Calculated properties

Ba-Sr-Au-Bi compound BaSrAuBi (space group F-43m, #216); GGA-PBEsol (remark: doubtful); mean electronic relative permittivity 27.53; long-wavelength refractive index (mean over directions) 5.247
Nb₂VCN₂ (space group Amm2, #38); optPBE-vdW; volume 10.5 Å³/atom
beryllium cadmium tin antimonide (BeCdSn₂Sb₄) (space group I-42m, #121); GGA-PBEsol; bulk modulus 47 GPa
ordered RbLiTe₀.₅Se₀.₅ (space group Imma, #74), -1% uniaxial strain parallel to [001]; r2SCAN meta-GGA; lowest optical phonon at the zone centre (negative if imaginary) 54.82 cm⁻¹; mean electronic relative permittivity 3.937; long-wavelength refractive index (mean over directions) 1.984